Calculated properties

transition-state theory on optB88-vdW//r2SCAN+rVV10 (no better than guessing on published processes) run on adsorbate-free TiN(100) versus a-Si3N4 with coverages of 4.3 NH2 nm⁻² and 4.3 NH nm⁻², initial uptake of RuO4 after the inhibitor benzotriazole (100 Pa; a full layer wherever it stays), precursor at 10 Pa (remark: r2SCAN+rVV10 missed its lab check on sticking probabilities; first steps on ideal surfaces, not a film's selectivity; one patch of a glass that a learned potential made; the slab has a lower form; this approach missed its lab check on selectivity; uptake on Si3N4 may be too low; uptake on TiN(100) is rough) finished: orders of magnitude in uptake-rate ratio, TiN(100) over Si3N4, at 150 °C = 2.4, orders of magnitude in uptake-rate ratio, TiN(100) over Si3N4, at 250 °C = 1.5